MgTi2C in P63/mmc was studied in AM05, where its D(E) averaged from about 0.2 eV below to about 0.2 eV above EF equals 0.767 states/eV per atom. The (0001) surface of CoNi2 in P-3m1 (6.0 Å film) was studied in WC, where its D(E) averaged from about 0.2 eV below to about 0.2 eV above EF equals 1.373 states/eV per atom, its spin polarization ratio near the Fermi energy equals -78.12 % and its highest spin magnetic moment among all atomic sites equals 1.722 Bohr magnetons. a (110)-oriented TaCo4Al5 surface in P4/mmm (8.0-Å-thick slab) was studied in WC, where its D(E) averaged from about 0.2 eV below to about 0.2 eV above EF equals 0.705 states/eV per atom. The (010) surface of W3Mo2 in Fmmm (6.7 Å film) was studied in optB88-vdW, where its D(E) averaged from about 0.2 eV below to about 0.2 eV above EF equals 0.901 states/eV per atom. Within mBEEF, a (010)-oriented Sn2Si3C4Ge surface in Imm2 (6.9-Å-thick slab) is found to have a D(E) averaged from about 0.2 eV below to about 0.2 eV above EF of 0.175 states/eV per atom. Within r2SCAN+SOC, a (11-20)-oriented Hf2InN surface in R3m (8.0-Å-thick slab) is found to have a D(E) averaged from about 0.2 eV below to about 0.2 eV above EF of 0.608 states/eV per atom. Within r2SCAN, a (010)-oriented Mo2AsS2 surface in P2_1/m (6.3-Å-thick slab) is found to have a D(E) averaged from about 0.2 eV below to about 0.2 eV above EF of 0.487 states/eV per atom. Within r2SCAN+SOC, Ti5Te4 in I4/m is found to have a D(E) averaged from about 0.2 eV below to about 0.2 eV above EF of 0.724 states/eV per atom. Within r2SCAN+rVV10, the (100) surface of VCoGe in Pnma (6.0 Å film) is found to have a D(E) averaged from about 0.2 eV below to about 0.2 eV above EF of 0.711 states/eV per atom. Within HISS, the (0001) facet of aluminum (Al) in R-3m (14.0-Å-thick slab) (remark: doubtful) is found to have a D(E) averaged from about 0.2 eV below to about 0.2 eV above EF of 0.442 states/eV per atom. Within PBEsol, the (11-20) surface of Rh2Zn4GeSi in P-6m2 (6.1 Å film) (remark: doubtful: the cells may differ in a second way, such as a distortion that only some of them made, so their differences needn't come from the stated change) is found to have a D(E) averaged from about 0.2 eV below to about 0.2 eV above EF of 0.472 states/eV per atom. A sheet of NbMo2Se6 in Cm (2 layers) was studied in r2SCAN+D3(BJ), where its D(E) averaged from about 0.2 eV below to about 0.2 eV above EF equals 0.440 states/eV per atom. a (11-20)-oriented Y4SnC2Bi surface in P-6m2 (3.6-Å-thick slab) was studied in r2SCAN+D3(BJ)-ATM (remark: doubtful), where its D(E) averaged from about 0.2 eV below to about 0.2 eV above EF equals 0.084 states/eV per atom. The (110) surface of bcc Fe in Im-3m (11.8 Å film) was studied in HSE06, where its D(E) averaged from about 0.2 eV below to about 0.2 eV above EF equals 0.583 states/eV per atom, its spin polarization ratio near the Fermi energy equals -64.63 % and its highest spin magnetic moment among all atomic sites equals 3.072 Bohr magnetons. Within PBEsol, a (100)-oriented CoNi2Cu surface in I4/mmm (7.0-Å-thick slab) is found to have a D(E) averaged from about 0.2 eV below to about 0.2 eV above EF of 1.386 states/eV per atom, a spin polarization ratio near the Fermi energy of -74.17 % and a highest spin magnetic moment among all atomic sites of 1.894 Bohr magnetons. Within PBEsol, the (110) surface of Zr3Ag5 in P4/mmm (4.7 Å film) is found to have a D(E) averaged from about 0.2 eV below to about 0.2 eV above EF of 0.834 states/eV per atom. Rh3Ga in Pmmn was studied in r2SCAN+SOC, where its D(E) averaged from about 0.2 eV below to about 0.2 eV above EF equals 0.838 states/eV per atom. Within vdW-DF3-opt2, a (110)-oriented Pt5Cu surface in P4/mmm (3.9-Å-thick slab) (remark: doubtful) is found to have a D(E) averaged from about 0.2 eV below to about 0.2 eV above EF of 1.568 states/eV per atom. Y2PdGa in Fm-3m was studied in PBEsol, where its D(E) averaged from about 0.2 eV below to about 0.2 eV above EF equals 0.670 states/eV per atom, its mean Fermi velocity ⟨vF⟩ equals 4.404 10⁵ m/s, its Hill-averaged shear modulus GH equals 25.70 GPa, its Hill-averaged Young's modulus equals 70.12 GPa, its elastic constant C11 equals 105.9 GPa and its elastic constant C12 equals 76.26 GPa. Within r2SCAN, Hf2ZnN in R-3m is found to have a D(E) averaged from about 0.2 eV below to about 0.2 eV above EF of 0.349 states/eV per atom and a mean Fermi velocity ⟨vF⟩ of 4.963 10⁵ m/s. Within PBEsol, a (100)-oriented Sr2Au2Al surface in Fdd2 (5.4-Å-thick slab) is found to have a D(E) averaged from about 0.2 eV below to about 0.2 eV above EF of 0.792 states/eV per atom. The (10-10) surface of MoCo5 in P-62m (7.5 Å film) was studied in HSEsol, where its D(E) averaged from about 0.2 eV below to about 0.2 eV above EF equals 0.281 states/eV per atom, its spin polarization ratio near the Fermi energy equals 14.43 % and its highest spin magnetic moment among all atomic sites equals 2.104 Bohr magnetons. Within MS-B86bl, a (10-10)-oriented TiPdAl surface in P6_3/mmc (15.4-Å-thick slab) is found to have a D(E) averaged from about 0.2 eV below to about 0.2 eV above EF of 0.843 states/eV per atom. a (110)-oriented MoIr2Al surface in P4/mmm (6.0-Å-thick slab) was studied in WC, where its D(E) averaged from about 0.2 eV below to about 0.2 eV above EF equals 0.961 states/eV per atom.